Calculated properties

AgSbSe (space group Pnma), (010) surface, 4.3 Å film
functional: DFT-HSE06
theoretical smallest direct gap: 0.808 eV

Fe5Pt3PdNi (110) (space group P4mm), 7.5 Å slab
functional: DFT-HSE06
theoretical band gap: 0.00 eV

Fe4Ru8MgInGa2 (space group I4/mmm)
functional: MACE-MPA-0 (machine-learned potential)
bulk modulus: 200 GPa

chalcopyrite ZnSiP2 (space group I-42d), Co substituting for Zn, 1 in 8
functional: BEEF-vdW
net spin moment of the cell: 3.001 μB
largest spin moment on one atom: 1.974 μB

Hf2PSe (11-20) (space group R3m), 3.6 Å slab
functional: DFT-HSE06
remark: doubtful: it includes the strain energy of another functional's geometry
surface energy: 1.15 J/m2

ordered W0.8Mo0.2S1.4Se0.6 (space group Cm)
functional: r2SCAN+rVV10
lattice constant a: 27.36 Å
lattice constant b: 3.212 Å
lattice constant c: 6.638 Å

ordered In0.75Al0.25P0.5As0.5 (space group C2), point defect Cu(i)^{×}, 32-site supercell, all Δμ = 0 relative to the elemental phases
functional: DFT-r2SCAN
remark: doubtful
formation energy: 1.87 eV

Pt9Pd2Sb (space group P4/mmm), point defect V(Pt)^{×} (site 2 of 4), periodic cell with 24 atoms
functional: DFT-PBEsol
density of states within about 0.4 eV of the Fermi level: 1.091 states/eV per atom

Y7CoIrTe2 (space group Cm)
functional: MACE-MPA-0 (machine-learned potential)
transverse speed of sound in a polycrystal: 2.175 km/s
elastic Debye temperature: 242.0 K

Sc2Au2Zn3, film, in (100) orientation,, thickness: approx. 9 Å, indexing: ordered cell
functional: HISS
theoretical band gap: 0.00 eV

Ni3Si (trinickel silicide) (space group P6_3/mmc), point defect Pt(Ni), 1 in every 18 substituted
functional: DFT-r2SCAN
density of states within about 0.4 eV of the Fermi level: 0.755 states/eV per atom

HfNAt (space group Pmmn), freestanding sheet, number of layers: 1
functional: PET-MAD-S 1.6+D3(BJ) (machine-learned potential)
cleavage energy: 0.35 J/m2

PbZn3S4 (space group P-43m)
functional: DFT-HSE06
theoretical widest gap near the Fermi level: 1.530 eV
theoretical gap between filled and empty levels: 1.530 eV

Mg2Sc2Ir4B (space group I4/mmm), point defect Cd(Mg), 1 in every 8 substituted
functional: DFT-r2SCAN
density of states within about 0.4 eV of the Fermi level: 0.262 states/eV per atom

WMo2ReSe8 (space group Pm), freestanding sheet, number of layers: 1
functional: TM
remark: doubtful: it includes the strain energy of another functional's geometry
formation energy: -0.50 eV/atom

Y4AsTe3 (100) (space group I4/mmm), 9.0 Å slab
functional: DFT-HSE06
work function: 2.78 eV

Mg2Rh3In (space group P4/mmm)
functional: PET-MAD-S 1.6 (machine-learned potential)
bulk modulus: 124 GPa

MgTiNb2O8 (space group C2), point defect V(Nb)^{×} (4-fold site), periodic cell with 24 atoms
functional: vdW-DF2
remark: doubtful: the cell isn't fully relaxed
net spin moment of the cell: 5 μB
largest spin moment on one atom: 0.921 μB

Y3BiTe2 (space group C2/m)
functional: PET-OMAD-S (machine-learned potential)
volume: 28.6 Å³/atom

Mo5RuAl2 (space group P-4m2), point defect Cd(Al), 1 in every 8 substituted
functional: DFT-PBEsol
density of states within about 0.4 eV of the Fermi level: 0.568 states/eV per atom

Sc10In3Te3 (space group P-62m), point defect V(Sc)^{×} (next to 3 In, 10 Sc and 2 Te), 32-site supercell, all Δμ = 0 relative to the elemental phases
functional: DFT-PBEsol
formation energy: 2.53 eV

InAlGaN3 (space group Pmn2_1)
functional: DFT-PBEsol
electron effective mass: 0.16 m_e

NbRhCoGa (space group I-4m2)
functional: MS-PBEl
density of states within about 0.4 eV of the Fermi level: 0.535 states/eV per atom

TiRhCoIn (space group I-4m2), neutral Rh vacancy, 32-atom cell
functional: DFT-r2SCAN
density of states within about 0.4 eV of the Fermi level: 0.376 states/eV per atom
spin polarisation near the Fermi level: 1.65 %
net spin moment of the cell: 0.552 μB
largest spin moment on one atom: 1.582 μB